Computed values

SnZr3P [Cmcm] / r²SCAN / permittivity at 633 nm (ε1) 2.2 / permittivity at 633 nm (ε2) 19
Mg4PdGa3 [P4/mmm] / r²SCAN / permittivity at 633 nm (ε1) -23 / permittivity at 633 nm (ε2) 11
MgY3Ba3Se8 [R-3m] / r2SCAN+rVV10 / permittivity at 633 nm (ε1) 4.8 / permittivity at 633 nm (ε2) 0.27
NbS (niobium monosulfide) [I41md] / r²SCAN / permittivity at 633 nm (ε1) 6.7 / permittivity at 633 nm (ε2) 15
VW [Cmmm] / r²SCAN / permittivity at 633 nm (ε1) -1.4 / permittivity at 633 nm (ε2) 25
AgNi2Mg3 [P4/mmm] / r²SCAN / permittivity at 633 nm (ε1) -7.2 / permittivity at 633 nm (ε2) 12
AlRuSc2 [P4/mmm] / r²SCAN / permittivity at 633 nm (ε1) 4.8 / permittivity at 633 nm (ε2) 20
InHo2Ge2 [P4/mbm] / r²SCAN / permittivity at 633 nm (ε1) -1.5 / permittivity at 633 nm (ε2) 28